Calculated properties

When Tc2ScU in P4/mmm is calculated with DFT-r2SCAN, the interband imaginary permittivity ε″ at 0.5 eV is 41, the interband imaginary permittivity ε″ at 0.75 eV is 36, the interband imaginary permittivity ε″ at 1 eV is 30, the interband imaginary permittivity ε″ at 1.25 eV is 33, the interband imaginary permittivity ε″ at 1.5 eV is 29 and the interband imaginary permittivity ε″ at 2 eV is 43.

We ran r²SCAN+rVV10 on Zn2MgCs2Se4 in C2/m and found that its effective mass of electrons is 0.24 m0.